When NiPdPt₂Fe₂Mn₄ (I4mm, #107) is calculated with PET-OMat-S (machine-learned potential) (remark: doubtful: the cell and its end members may not have kept one structure), the mixing energy relative to Fe₆Pt₂PdNi and Mn₆Pt₂PdNi in the P4mm structure is 0.248 meV/atom.